Ge(110)–Ni interface | DFT (r2SCAN) | interface energy: 0.35 J/m²
film of MnO$_{2}$(100) on Ge(100) | r²SCAN+rVV10 | shortest distance across: 1.81 Å | interface dipole: 2.43 eV
amorphous Nb$_{0.8}$Ba$_{0.2}$O$_{1.6}$N$_{0.4}$/4H-SiC heterojunction | dielectric-dependent PBE0 (remark: a learned potential made the glass) | calculated insulator gap: 4.188 eV
amorphous Sc0.6Ca0.4O1.3 on 4H-SiC | r²SCAN with hybrid band edges (remark: a learned potential made the glass; this method failed a lab check: barrier for electrons) | electron barrier: 0.419 eV